Calculated properties

compound  symmetry  functional  result
Ru2NbAl  Fm-3m  r²SCAN  spectral width of the hyperbolic region 0.00 eV; chroma √(a*² + b*²) 3; lightness index L* 79; a* (redness/greenness) -1; CIE b* -3; solar absorptance αs (flat surface) 46 %
LuNiGe2  Cmcm  r²SCAN  spectral width of the hyperbolic region 0.00 eV; chroma √(a*² + b*²) 1; lightness index L* 75; a* (redness/greenness) 0.00; CIE b* 1; minimum plasma frequency over polarization directions 3.63 eV
SrY2Te3Se3  Pmmn  r²SCAN+rVV10  spectral width of the hyperbolic region 1.83 eV; chroma √(a*² + b*²) 27; lightness index L* 66; a* (redness/greenness) 18; CIE b* 20; minimum plasma frequency over polarization directions 0.19 eV
Ca2In5Si  P4/mmm  r²SCAN  spectral width of the hyperbolic region 0.00 eV; chroma √(a*² + b*²) 1; lightness index L* 92; a* (redness/greenness) 0.00; CIE b* 1; minimum plasma frequency over polarization directions 6.99 eV
GeSb (germanium antimonide)  P-3m1  r²SCAN+rVV10  spectral width of the hyperbolic region 0.00 eV; chroma √(a*² + b*²) 0.00; lightness index L* 96; a* (redness/greenness) 0.00; CIE b* 0.00; minimum plasma frequency over polarization directions 7.83 eV
ZrNbSb  I4/mmm  r²SCAN  spectral width of the hyperbolic region 0.00 eV; minimum plasma frequency over polarization directions 2.82 eV
ZrOsP  Pnma  r²SCAN  spectral width of the hyperbolic region 0.00 eV; chroma √(a*² + b*²) 2; lightness index L* 76; a* (redness/greenness) 1; CIE b* 2; minimum plasma frequency over polarization directions 2.69 eV
Y3Os8B6  Fmmm  r²SCAN+rVV10  spectral width of the hyperbolic region 0.00 eV; chroma √(a*² + b*²) 11; lightness index L* 78; a* (redness/greenness) 3; CIE b* 11; minimum plasma frequency over polarization directions 2.73 eV
Zr2BC2  I4/mmm  r²SCAN  spectral width of the hyperbolic region 0.00 eV; chroma √(a*² + b*²) 4; lightness index L* 75; a* (redness/greenness) 2; CIE b* -4; minimum plasma frequency over polarization directions 4.92 eV
Li5Hg3  P4/mmm  r²SCAN  spectral width of the hyperbolic region 0.00 eV; chroma √(a*² + b*²) 2; lightness index L* 94; a* (redness/greenness) 0.00; CIE b* 2; minimum plasma frequency over polarization directions 6.42 eV
L12 TiPd3  -  r²SCAN  spectral width of the hyperbolic region 0.00 eV; chroma √(a*² + b*²) 10; lightness index L* 86; a* (redness/greenness) -1; CIE b* 10; minimum plasma frequency over polarization directions 2.67 eV
Pd5Cd4Si  P4/mmm  r²SCAN  spectral width of the hyperbolic region 0.00 eV; chroma √(a*² + b*²) 13; lightness index L* 81; a* (redness/greenness) 3; CIE b* 13; minimum plasma frequency over polarization directions 5.81 eV